Simulation summary

r2SCAN + T-matrix and Boltzmann transport gives Na on Ge's site in diamond-cubic Ge (Fd-3m) (charge -3, Na relaxed off the site, like an interstitial beside a vacancy, no free-carrier scattering) (remark: this method missed its lab check on dopants that give free carriers; rough, as an atom is too loosely held to be harmonic) a defect concentration for a 10% reduction in lattice thermal conductivity at 300 K of 3.7e+18 cm⁻³ and a defect concentration for a 50% reduction in lattice thermal conductivity at 300 K of 5.7e+19 cm⁻³.
r2SCAN + T-matrix and Boltzmann transport predicts that carbon incorporated on the zinc sublattice (C_Zn) in ZnTe (uncharged) (remark: this method missed its lab check) has a defect concentration for a 10% reduction in lattice thermal conductivity at 300 K of 1.1e+19 cm⁻³ and a defect concentration for a 50% reduction in lattice thermal conductivity at 300 K of 1.4e+20 cm⁻³.
r2SCAN + T-matrix and Boltzmann transport gives phosphorus incorporated on the zinc sublattice (P_Zn) in ZnSe (charge state +1, free-carrier scattering neglected) (remark: this method missed its lab check on dopants that give free carriers; the defect's scattering is probably a little low) a defect concentration for a 10% reduction in lattice thermal conductivity at 300 K of 3e+18 cm⁻³ and a defect concentration for a 50% reduction in lattice thermal conductivity at 300 K of 7.6e+19 cm⁻³.
HSE06 (partly with r2SCAN force constants) + T-matrix and Boltzmann transport predicts that palladium incorporated on the magnesium sublattice (Pd_Mg) in MgO (charge state +2, free-carrier scattering neglected) (remark: the same calculation in r2SCAN missed its lab check on dopants that give free carriers; the defect's scattering is probably a little low) has a defect concentration for a 10% reduction in lattice thermal conductivity at 300 K of 2.8e+19 cm⁻³ and a defect concentration for a 50% reduction in lattice thermal conductivity at 300 K of 4e+20 cm⁻³.
HSE06 (partly with r2SCAN force constants) + T-matrix and Boltzmann transport gives chromium incorporated on the gallium sublattice (Cr_Ga) in GaP (q = -1, 4 unpaired spins, without phonon-carrier scattering) (remark: the same calculation in r2SCAN missed its lab check on dopants that give free carriers; the defect's scattering is probably a little low; leaves out scattering by the defect's spin or reorientation; rough, as its electronic state depends on the k-points) a defect concentration for a 10% reduction in lattice thermal conductivity at 300 K of 7.2e+17 cm⁻³ and a defect concentration for a 50% reduction in lattice thermal conductivity at 300 K of 1.5e+19 cm⁻³.
PBEsol (partly with r2SCAN force constants) + T-matrix and Boltzmann transport predicts that carbon at an interstitial site (C_i) in ZnO (charge state +1, 1 unpaired electron, free-carrier scattering neglected, directionally averaged) (remark: the same calculation in r2SCAN missed its lab check on dopants that give free carriers; the defect's scattering is probably a little low; leaves out scattering by the defect's spin or reorientation; from a small supercell, whose images affect the defect strongly; rough, as an atom is too loosely held to be harmonic) has a defect concentration for a 10% reduction in lattice thermal conductivity at 300 K of 1.3e+19 cm⁻³ and a defect concentration for a 50% reduction in lattice thermal conductivity at 300 K of 2.2e+20 cm⁻³.
PBEsol (partly with r2SCAN force constants) + T-matrix and Boltzmann transport predicts that arsenic incorporated on the oxygen sublattice (As_O) in monoclinic HfO2 (P2_1/c, No. 14) (threefold-coordinated O site, charge state +5, As relaxed off-site into an interstitial–vacancy-like configuration, free-carrier scattering neglected, directionally averaged) (remark: the same calculation in r2SCAN missed its lab check on dopants that give free carriers; the defect's scattering is probably a little low; the host's anharmonic force constants fit less well than usual) has a defect concentration for a 10% reduction in lattice thermal conductivity at 300 K of 1.4e+19 cm⁻³ and a defect concentration for a 50% reduction in lattice thermal conductivity at 300 K of 2.2e+20 cm⁻³.
PBEsol (partly with r2SCAN force constants) + T-matrix and Boltzmann transport predicts that sodium incorporated on the aluminum sublattice (Na_Al) in AlSb (charge state -2, free-carrier scattering neglected) (remark: the same calculation in r2SCAN missed its lab check on dopants that give free carriers; the defect's scattering is probably a little low; rough, as an atom is too loosely held to be harmonic) has a defect concentration for a 10% reduction in lattice thermal conductivity at 300 K of 1.2e+18 cm⁻³ and a defect concentration for a 50% reduction in lattice thermal conductivity at 300 K of 3e+19 cm⁻³.
PBEsol (partly with r2SCAN force constants) + T-matrix and Boltzmann transport gives arsenic incorporated on the gallium sublattice (As_Ga) in ZnInGaO4 (R3m, No. 160) (ordered cell, q = +2, no phonon-electron scattering, isotropic average) (remark: the same calculation in r2SCAN missed its lab check on dopants that give free carriers; the defect's scattering is probably a little low; the real, disordered material conducts heat much less well) a defect concentration for a 10% reduction in lattice thermal conductivity at 300 K of 1e+20 cm⁻³.
r2SCAN + T-matrix and Boltzmann transport predicts that niobium incorporated on the gallium sublattice (Nb_Ga) in GaAs (+1 charge state with 1 unpaired e⁻, excluding scattering by free carriers) (remark: this method missed its lab check on dopants that give free carriers; the defect's scattering is probably a little low; leaves out scattering by the defect's spin or reorientation; sensitive to a small gap between the defect's levels) has a defect concentration for a 10% reduction in lattice thermal conductivity at 300 K of 8.5e+18 cm⁻³ and a defect concentration for a 50% reduction in lattice thermal conductivity at 300 K of 1.4e+20 cm⁻³.
PBEsol (partly with r2SCAN force constants) + T-matrix and Boltzmann transport predicts that copper at an interstitial site (Cu_i) in diamond (C) (neutral charge state with 1 unpaired electron) (remark: the same calculation in r2SCAN missed its lab check; leaves out scattering by the defect's spin or reorientation; rough, as its electronic state depends on the k-points; the force constants are rough) has a defect concentration for a 10% reduction in lattice thermal conductivity at 300 K of 7e+17 cm⁻³ and a defect concentration for a 50% reduction in lattice thermal conductivity at 300 K of 1e+19 cm⁻³.
HSE06 (partly with r2SCAN force constants) + T-matrix and Boltzmann transport predicts that potassium incorporated on the carbon sublattice (K_C) in 4H-SiC (4H, C(h) site, charge state +1, 2 unpaired electrons, free-carrier scattering neglected, directionally averaged) (remark: the same calculation in r2SCAN missed its lab check on dopants that give free carriers; the defect's scattering is probably a little low; leaves out scattering by the defect's spin or reorientation; from a small supercell, whose images affect the defect strongly) has a defect concentration for a 10% reduction in lattice thermal conductivity at 300 K of 1.8e+18 cm⁻³ and a defect concentration for a 50% reduction in lattice thermal conductivity at 300 K of 4.6e+19 cm⁻³.